Simulation summary

- S-on-Ru substitutional defect at a CsCl-type RuAl Σ5 (310)[001] symmetric tilt CSL boundary, 3.55 at/nm² of solute: PBEsol + Landauer transport (remark: the same calculation in r2SCAN missed its lab check on pure metals' clean boundaries; the solute changed the boundary's structure; may not be converged) added area-specific resistance vs. the undoped boundary 0.080 fΩ m², area-specific resistance 2.33 fΩ m², ⟨R⟩, average electron reflection probability 75.3 %, Landauer conductance per unit area 0.3240 ×10¹⁵ S/m²
- gas-phase reaction GaCl2(NEtMe) → GaCl2(NHMe) + C2H4: ωB97M-V//PBE0-D3(BJ) (remark: not checked against measurements) molar enthalpy of reaction, Δ_rH_m, at 298 K 79.2 kJ/mol, Gibbs free energy of reaction at 298 K and 1 bar 30 kJ/mol, Gibbs free energy of reaction at 500 K and 1 bar -4 kJ/mol, Gibbs free energy of reaction at 700 K and 1 bar -38 kJ/mol
- Si dangling-bond defect of the N_2O≡Si type near the interface of Si$_{2}$N$_{2}$O on Si(001), 3.4 Å into the amorphous Si2N2O from interface 2, total charge 0, reaction: Si-H + NH3 → Si-NH2 + H2: r2SCAN + harmonic transition-state theory (remark: one path at one site in one model; the bonds that change differ from those named; only H's modes are counted; no tunnelling; not checked against measurements) H/D KIE for the forward step at 125 °C 5.0, H/D KIE for the forward step at 400 °C 2.7, KIE (k$_{H}$/k$_{D}$) of the reverse reaction at 125 °C 2.0, KIE (k$_{H}$/k$_{D}$) of the reverse reaction at 400 °C 2.0
- Si(111), with one H on each top Si atom, then modified (H replaced by Cl: 5.2 per nm²), recoil ejection of SiCl from the surface, kick along the outward normal to the group SiCl as a whole, which has 3 Si-Si bonds to the surface and whose Si lies 2.07 Å below the highest atom, 1.15 nm² cell at 0 K: PBEsol on r2SCAN geometries (remark: the same calculation in r2SCAN missed its lab check on differences between elements' cohesive energies) energy to remove a neutral SiCl fragment to infinity without any relaxation 6.03 eV
- β-trisilicon tetranitride, Ge-on-N substitution (GeN), charge +2, spin 1/2, on the N site with 3 Si at a mean 1.73 Å, about C1 symmetry, nucleus: N with 3 Si at 1.68 to 1.75 Å, 3.24 Å from the atom with the most spin: hybrid DFT (HSE06) (remark: this charge is never the stable one) p-projected spin magnetization within the atom's PAW sphere 0.030 electrons
- bare Ru(0001) slab, RuO4 adsorbed on a full inhibitor layer of ethanethiol (bound by EtSH → C2H5S* + ½ H2; 6.3 per nm²), less one molecule per cell,, 10 Pa gas pressure, 1.57 nm² cell: transition-state theory on r2SCAN+rVV10 (remark: not checked against measurements; the inhibitors move aside, over an unknown barrier; with estimated vibrations) log10(equilibrium coverage) of the molecularly adsorbed species at 250 °C, as a fraction of sites and with reactions neglected 0.0
- InGaZnO$_{4}$ (amorphous, low density, 4.75 g/cm³), O atom (bonded to 1 In and 2 Ga; 3.91 Å from the defect) at interstitial H (charge -1; as a hydroxyl; nearest metals Zn at 2.5 Å, In at 2.6 Å, Zn at 2.6 Å, In at 3.0 Å and Zn at 3.0 Å): DFT (r2SCAN) (remark: not checked against measurements; a learned potential made the glass; it may ionize in a larger cell; metals trap two of the electrons, and in HSE06 such forms are almost never as stable as charge +1; without the cell's charged background, about 0.2 eV higher per unit of positive charge; with the core hole its sign may differ) initial-state O 1s core-level binding energy shift relative to the O average in the defect-free film -0.15 eV, ΔE$_{B}$(O 1s, initial state) with respect to the same site in the defect-free cell -0.29 eV
- BaPd (space group Cmcm), r2SCAN structure, axes a < c < b: DFT (PBEsol) specific Sharvin conductance, (111) plane 0.109 ×10¹⁵ S/m²